First-principles data

* monoclinic AgCNS, -0.5% biaxial strain in the (100) plane: PBEsol theoretical lowest direct band-gap energy E$_{dir}$ 2.519 eV
* orthorhombic LaAuSbBi in Pmm2, -1% uniaxial strain along [001]: PBEsol V/N 26.0 Å³ per atom
* tetragonal GaZr$_{4}$Si in I422, at 1.5 GPa: HSE06 DOS within ~0.2 eV of E$_{F}$ 0.584 states/eV per atom
* triclinic C$_{10}$H$_{10}$Cl$_{2}$CdN$_{6}$O$_{2}$ in P$\bar{1}$, at 1 GPa: r2SCAN+D3(BJ) maximum distance from Cd to its first-shell neighbors 2.594 Å, volume change -4.586 %
* orthorhombic Ga$_{2}$Co$_{2}$Sr in Fddd: PBEsol V/N 17.7 Å³ per atom
* IrSn in Pm-3m: SCAN theoretical energy gap 0.00 eV
* hexagonal PtSc$_{6}$Se$_{2}$ in P$\bar{6}$2m: r²SCAN DOS within ~0.2 eV of E$_{F}$ 1.062 states/eV per atom
* tetragonal AuRbCs$_{4}$O$_{2}$Te in P4/mmm: PBEsol C$_{33}$ 47.00 GPa, C$_{44}$ 5.82 GPa, Poisson's ratio (Voigt–Reuss–Hill average) 0.319, longitudinal wave speed c$_{L}$ in a polycrystal 2.550 km/s, speed of sound (shear waves, polycrystal) 1.314 km/s, Debye temperature derived from elastic moduli 131.7 K
* trigonal Co$_{8}$W$_{2}$TiTa in P3m1: PET-OMat-S (machine-learned potential) min. optical phonon freq. at Γ (imag. as negative) -40.50 cm^-1
* tetragonal Ga$_{2}$AgMn in P4/mmm: PBEsol K$_{MCA}$ (> 0 for an easy axis) 0.731 MJ/m³, m$_{L}$ (most magnetic element) 0.013 μ_B, Poisson's ratio (Voigt–Reuss–Hill average) 0.391
* orthorhombic Cr$_{2}$BaO$_{5}$ in Pmmn, +4.5% uniaxial strain along [001]: HSE06 maximum distance from O to its first-shell neighbors 1.993 Å, average Poisson strain -1.007 %
* trigonal ReLi$_{2}$I$_{6}$ in P$\bar{3}$1m: rVV10 (remark: not the ground state) min. optical phonon freq. at Γ (imag. as negative) 42.45 cm^-1
* hexagonal VNbK$_{2}$S$_{4}$ in P$\bar{6}$m2: LDA theoretical energy gap 0.27 eV
* orthorhombic ReVMo$_{2}$Te$_{8}$ in Imm2, +2% biaxial strain in the (010) plane, other dimensions held: rev-vdW-DF2 strain energy per atom 9.169 meV/atom, average of the two in-plane principal stresses (tension taken as positive) 2.847 GPa
* tetragonal CaK$_{2}$H$_{4}$ in I4/mmm: PBEsol ε(0) 15.1
* monoclinic CdAg$_{2}$GeS$_{3}$Te in Pc: PET-OMAD-S (machine-learned potential) enthalpy of formation -0.27 eV/atom
* Al5PdTb in P4/mmm, #123: PBEsol magnetic moment per atom 0.82 μ_B/atom
* rocksalt lead telluride in Fm$\bar{3}$m, +3.6% shear strain between [110] and [001]: HSE06 theoretical lowest direct band-gap energy E$_{dir}$ 1.144 eV, strain energy per atom 2.195 meV/atom, τ$_{shear}$ 0.565 GPa [observed: unstrained PbTe (rocksalt, Fm-3m): smallest direct gap = 0.32 eV (300 K)]
* tetragonal InZrSc$_{2}$ in P4/mmm: PBEsol Debye temperature derived from elastic moduli 332.5 K
* rhombohedral Sn$_{4}$SSe$_{2}$Te in R3m: PBEsol enthalpy of formation -0.41 eV/atom
* Sn4Zn4Te3Se5 in Cmm2, Cmm2 order with 58% unlike pairs: BEEF-vdW DOS within ~0.4 eV of E$_{F}$ 0.132 states/eV per atom
* rhombohedral Al$_{3}$Ga$_{4}$As$_{7}$ in R3: LDA (remark: doubtful: it includes the strain energy of another functional's geometry) enthalpy of formation -0.38 eV/atom
* tetragonal Sn$_{4}$ZnCu$_{3}$La$_{2}$ in P$\bar{4}$m2: PET-OMat-S (machine-learned potential) V/N 22.1 Å³ per atom
* tetragonal CuMoNb$_{2}$ in P4/mmm: r2SCAN+rVV10 V/N 15.8 Å³ per atom